Computed values

## Ba8AuAg3 (R-3m), neutral Ba vacancy (next to 3 Ag), 24-atom cell
vdW-DF-cx results
mean density of states in a window of roughly ±0.4 eV centred on E_F: 1.125 states/eV per atom